β-Si3N4, Mg on the Si site paired with P on the Si site (MgSi–PSi), charge -1, atom: N with 1 P at 1.57 Å, 1 Si at 1.70 Å and 1 Mg at 1.98 Å, 1.6 Å from the defect; HSE06 ΔSCF on r2SCAN geometries (remark: such values missed their lab check); core-level N 1s binding-energy shift (relative to the same site in the perfect crystal) -0.95 eV; core-level N 1s binding-energy shift (relative to the mean over N's sites in the perfect crystal) -0.85 eV
dried amorphous SiO2, with strained, exposed Si and 1.4 free OH per nm², N atom (in C6H18MoN3; bonded to 2 C and Mo; one of 3 alike) of reacted Mo(NMe2)4 (split into C6H18MoN3 (on O) and C2H6N (on Si)), coverage 0.69 per nm²; HSE06 ΔSCF on r2SCAN+rVV10 geometries (remark: not checked against measurements; one small patch, and a learned potential made the glass; the surface is metastable, as it has a lower form; other products may be lower); core-level N 1s binding-energy shift (relative to N bonded to 2 C and Mo in gaseous Mo(NMe2)4) 0.09 eV
amorphous HfO2 bearing 6.7 OH groups per square nanometer, N atom (bonded to 2 C and Si, and to Hf of the surface) of intact adsorbed trimethyl(pyrrolidino)silane, adsorption density 0.84 nm⁻²; PBEsol ΔSCF on r2SCAN+rVV10 geometries (remark: not checked against measurements; one small patch, and a learned potential made the glass); core-level N 1s binding-energy shift (relative to N bonded to 2 C and Si in gaseous SiMe3(NC4H8)) -0.18 eV